Computed values

Ta2Ir2Sr3KO12 [P4_2/n] was studied in r2SCAN, where its volume equals 12.6 Å³/atom.

The (0001) surface plane of 1T-VS2 [P-3m1] was studied in r2SCAN+D4, where its work function equals 5.74 eV.

Within r2SCAN+rVV10, HgV2O6 [Pbca] is found to have a magnetic moment of 0.00 μB/atom.

Within an optimally tuned hybrid with spin-orbit coupling, Sc2CuLiSe4 [Pm] is found to have a computed band gap of 2.08 eV.

Ni7Si [P4_332] was studied in r2SCAN, from the Fermi surface, where its mean plasma frequency equals 3.76 eV.

Within r2SCAN, the (0001) surface plane of Hf3Sb2N2 [R-3m] is found to have a work function of 4.45 eV.

Zn16Mg5Li4Se21Cl4 [I-4m2] was studied in r2SCAN, where its volume equals 23.3 Å³/atom.

Pt2SrSi [P6_3/mmc] was studied in r2SCAN, where its computed band gap equals 0.00 eV.

Within r2SCAN, Ti2Zn3O7 [Cmc2_1] is found to have a density of 5.49 g/cm³, an energy above competing phases of 68 meV/atom and a cohesive energy of 5.21 eV/atom.

Within r2SCAN0, AlErO3 [Pnma] (remark: 4f levels left out) is found to have a computed least direct gap of 9.07 eV.

Within r2SCAN, BeZnPN3 [Cc] is found to have an electronic permittivity by r2SCAN of 4.75.

The (110) surface of Nb5Ru3 [Im-3m] was studied in r2SCAN, where its surface energy equals 2.38 J/m2.

Within HSE06, MgScInS4 [Imma] is found to have a computed band gap of 2.56 eV.

Fe4ZrSi2 [P4_2/mnm] (spin-paired calculation) was studied in r2SCAN, where its formation energy equals -0.17 eV/atom.

weberite-type TaLa3O7 [Cmcm] was studied in HSE06, where its computed band gap equals 5.09 eV. In experiments on it, the band gap is 4.6 eV (orthorhombic weberite).

Pd4B [Pm] was studied in r2SCAN, where its formation energy equals -0.22 eV/atom.